r2SCAN on r2SCAN+rVV10 geometries gives an O atom (in C2H6O3P; bonded to P; accepting 2 H bonds from O) of the adsorbed product of the step O-H* + PO(OMe)3 → O-PO(OMe)2* + MeOH on hydroxylated α-cristobalite SiO2(101) (single silanols, 4.9 OH/nm²) (surface coverage 0.61 nm⁻²) (remark: the product may have lower forms) an O Bader charge (ground state) of -1.50 e, a Bader charge on O in the core-hole state, including the charge of the hole of -0.83 e and an increase in the adsorbate's Bader electron population with the core hole (an overestimate of the charge transfer) of 0.17.